Simulation summary

When Sr2YPdO6 [P21/c] is calculated with r2SCAN, the electrons per atom (filled shells, Y 4d) is 1.3, the band centre from the Fermi level (filled shells, Y 4d) is -2.40 eV, the electrons per atom (filled shells, Pd 4d) is 7.6, the band centre from the Fermi level (filled shells, Pd 4d) is -4.23 eV, the electrons per atom (filled shells, O 2p) is 5.0 and the band centre from the Fermi level (filled shells, O 2p) is -1.87 eV.
When Mn6FeCo5 [Immm, #71] is calculated with r2SCAN, the electrons per atom (filled shells, Mn 3d) is 5.7, the band centre from the Fermi level (filled shells, Mn 3d) is -2.26 eV, the electrons per atom (filled shells, Fe 3d) is 6.6, the band centre from the Fermi level (filled shells, Fe 3d) is -3.36 eV, the electrons per atom (filled shells, Co 3d) is 7.9 and the band centre from the Fermi level (filled shells, Co 3d) is -1.88 eV.
We ran r2SCAN+rVV10 on AgGe5Te6 [C2/m, #12] and found that its electrons per atom (filled shells, Ag 4d) is 9.8, its band centre from the Fermi level (filled shells, Ag 4d) is -4.40 eV, its electrons per atom (filled shells, Ge 4s) is 1.8, its band centre from the Fermi level (filled shells, Ge 4s) is -7.47 eV, its electrons per atom (filled shells, Ge 4p) is 2.2 and its electrons per atom (filled shells, Te 5s) is 1.8.
We ran r2SCAN on Sc2CuAuSn2 [Pm, #6] and found that its electrons per atom (filled shells, Sc 3d) is 1.9, its band centre from the Fermi level (filled shells, Sc 3d) is -2.26 eV, its electrons per atom (filled shells, Cu 3d) is 9.7, its band centre from the Fermi level (filled shells, Cu 3d) is -3.84 eV, its electrons per atom (filled shells, Au 5d) is 9.5 and its band centre from the Fermi level (filled shells, Au 5d) is -5.74 eV.
When La2Pt3Ga5 [Ibam] is calculated with r2SCAN, the electrons per atom (filled shells, La 5d) is 2.1, the band centre from the Fermi level (filled shells, La 5d) is -2.71 eV, the electrons per atom (filled shells, La 4f) is 0.2, the band centre from the Fermi level (filled shells, La 4f) is -1.98 eV, the electrons per atom (filled shells, Pt 5d) is 8.9 and the band centre from the Fermi level (filled shells, Pt 5d) is -3.70 eV.
When Ba3Th2PuN6 [C2/m, #12] is calculated with r2SCAN, the electrons per atom (filled shells, Pu 6d) is 1.7, the band centre from the Fermi level (filled shells, Pu 6d) is -2.28 eV, the electrons per atom (filled shells, Pu 5f) is 4.9, the band centre from the Fermi level (filled shells, Pu 5f) is -1.15 eV, the electrons per atom (filled shells, N 2p) is 4.2 and the band centre from the Fermi level (filled shells, N 2p) is -1.82 eV.
We ran r2SCAN on SnP7 [P21/c] and found that its electrons per atom (filled shells, Sn 5s) is 1.8, its band centre from the valence band top (filled shells, Sn 5s) is -6.12 eV, its electrons per atom (filled shells, Sn 5p) is 1.9, its band centre from the valence band top (filled shells, Sn 5p) is -3.40 eV, its electrons per atom (filled shells, P 3p) is 3.3 and its band centre from the valence band top (filled shells, P 3p) is -4.59 eV.
We ran r2SCAN+rVV10 on Fr2AgBi [Cmcm, #63] and found that its electrons per atom (filled shells, Ag 4d) is 9.9, its band centre from the valence band top (filled shells, Ag 4d) is -3.92 eV, its electrons per atom (filled shells, Bi 6s) is 1.8, its band centre from the valence band top (filled shells, Bi 6s) is -9.81 eV, its electrons per atom (filled shells, Bi 6p) is 4.4 and its band centre from the valence band top (filled shells, Bi 6p) is -0.84 eV.
When Ti12InGa3 [Pmmm, #47] is calculated with r2SCAN, the electrons per atom (filled shells, Ga 4s) is 1.2, the band centre from the Fermi level (filled shells, Ga 4s) is -6.97 eV, the electrons per atom (filled shells, Ga 4p) is 2.8 and the band centre from the Fermi level (filled shells, Ga 4p) is -2.50 eV.
We ran r2SCAN on LaNiZn11 [C2/m] and found that its electrons per atom (filled shells, La 5d) is 3.5, its band centre from the Fermi level (filled shells, La 5d) is -2.15 eV, its electrons per atom (filled shells, La 4f) is 0.2, its band centre from the Fermi level (filled shells, La 4f) is -1.88 eV, its electrons per atom (filled shells, Ni 3d) is 9.1 and its band centre from the Fermi level (filled shells, Ni 3d) is -1.72 eV.
When C14H14B2N2O12Pt [P-1, #2] is calculated with r2SCAN+rVV10, the electrons per atom (filled shells, B 2p) is 1.3, the band centre from the valence band top (filled shells, B 2p) is -5.48 eV, the electrons per atom (filled shells, C 2p) is 2.3, the band centre from the valence band top (filled shells, C 2p) is -5.65 eV, the electrons per atom (filled shells, O 2p) is 4.7 and the band centre from the valence band top (filled shells, O 2p) is -4.89 eV.
When Rb2LiBaBr5 [Cmc2_1, #36] is calculated with r2SCAN+rVV10, the electrons per atom (filled shells, Rb 4p) is 6.0, the band centre from the valence band top (filled shells, Rb 4p) is -8.85 eV, the electrons per atom (filled shells, Ba 5p) is 6.0, the band centre from the valence band top (filled shells, Ba 5p) is -11.19 eV, the electrons per atom (filled shells, Br 4p) is 5.8 and the band centre from the valence band top (filled shells, Br 4p) is -0.90 eV.
We ran r2SCAN on sodium tripolyphosphate (Na5P3O10) [C2/c, #15] and found that its electrons per atom (filled shells, P 3p) is 1.1, its band centre from the valence band top (filled shells, P 3p) is -4.91 eV, its electrons per atom (filled shells, O 2p) is 5.1 and its band centre from the valence band top (filled shells, O 2p) is -2.55 eV.
We ran r2SCAN on HfIrGa2 [Cmcm] and found that its electrons per atom (filled shells, Hf 5d) is 2.9, its band centre from the Fermi level (filled shells, Hf 5d) is -2.68 eV, its electrons per atom (filled shells, Ir 5d) is 8.0, its band centre from the Fermi level (filled shells, Ir 5d) is -3.02 eV, its electrons per atom (filled shells, Ga 4s) is 1.0 and its band centre from the Fermi level (filled shells, Ga 4s) is -7.40 eV.
We ran r2SCAN+rVV10 on C11H9Cl2NO6 [P-1, #2] and found that its electrons per atom (filled shells, C 2p) is 2.4, its band centre from the valence band top (filled shells, C 2p) is -5.69 eV, its electrons per atom (filled shells, H 1s) is 0.5, its band centre from the valence band top (filled shells, H 1s) is -7.10 eV, its electrons per atom (filled shells, O 2p) is 4.6 and its band centre from the valence band top (filled shells, O 2p) is -4.41 eV.
When BaNbO2(AsO4) [P2_1/c, #14] is calculated with r2SCAN, the electrons per atom (filled shells, Ba 5p) is 5.9, the band centre from the valence band top (filled shells, Ba 5p) is -9.77 eV, the electrons per atom (filled shells, Nb 4d) is 2.6, the band centre from the valence band top (filled shells, Nb 4d) is -2.96 eV, the electrons per atom (filled shells, As 4s) is 0.5 and the band centre from the valence band top (filled shells, As 4s) is -8.07 eV.
When ZnFeO(PO4) [Cc, #9] is calculated with r2SCAN+U, the electrons per atom (filled shells, Zn 3d) is 9.9, the band centre from the valence band top (filled shells, Zn 3d) is -4.90 eV, the electrons per atom (filled shells, Fe 3d) is 5.6, the band centre from the valence band top (filled shells, Fe 3d) is -5.78 eV, the electrons per atom (filled shells, P 3p) is 1.0 and the band centre from the valence band top (filled shells, P 3p) is -5.80 eV.
When TiMnRhPt [F-43m, #216] is calculated with r2SCAN, the electrons per atom (filled shells, Pt 5d) is 8.9 and the band centre from the Fermi level (filled shells, Pt 5d) is -4.47 eV.
When Ra2PdO4 [I4/mmm, #139] is calculated with r2SCAN, the electrons per atom (filled shells, Pd 4d) is 8.0, the band centre from the Fermi level (filled shells, Pd 4d) is -3.53 eV, the electrons per atom (filled shells, O 2p) is 5.1 and the band centre from the Fermi level (filled shells, O 2p) is -2.05 eV.
When Cs5AcO4 [C2/m, #12] is calculated with r2SCAN+rVV10, the electrons per atom (filled shells, O 2p) is 5.2 and the band centre from the valence band top (filled shells, O 2p) is -0.83 eV.
When Sc4SbTeSe2 [P2/m, #10] is calculated with r2SCAN, the electrons per atom (filled shells, Sc 3d) is 1.9, the band centre from the Fermi level (filled shells, Sc 3d) is -2.93 eV, the electrons per atom (filled shells, Sb 5s) is 1.6, the band centre from the Fermi level (filled shells, Sb 5s) is -10.06 eV, the electrons per atom (filled shells, Sb 5p) is 4.0 and the band centre from the Fermi level (filled shells, Sb 5p) is -3.03 eV.
When Pd4BiAs [C2/c] is calculated with r2SCAN, the electrons per atom (filled shells, As 4s) is 1.7, the band centre from the Fermi level (filled shells, As 4s) is -11.66 eV, the electrons per atom (filled shells, As 4p) is 3.4 and the band centre from the Fermi level (filled shells, As 4p) is -4.47 eV.
When Pu3Br3F5 [P-62m, #189] is calculated with r2SCAN+U, the electrons per atom (filled shells, Pu 6d) is 0.9, the band centre from the Fermi level (filled shells, Pu 6d) is -6.52 eV, the electrons per atom (filled shells, Pu 5f) is 5.5, the band centre from the Fermi level (filled shells, Pu 5f) is -1.77 eV, the electrons per atom (filled shells, Br 4p) is 5.3 and the band centre from the Fermi level (filled shells, Br 4p) is -4.21 eV.
We ran r2SCAN on LaCuGa2 [Cmmm, #65] and found that its electrons per atom (filled shells, La 5d) is 2.1, its band centre from the Fermi level (filled shells, La 5d) is -2.02 eV, its electrons per atom (filled shells, La 4f) is 0.1, its band centre from the Fermi level (filled shells, La 4f) is -1.52 eV, its electrons per atom (filled shells, Cu 3d) is 9.7 and its band centre from the Fermi level (filled shells, Cu 3d) is -3.38 eV.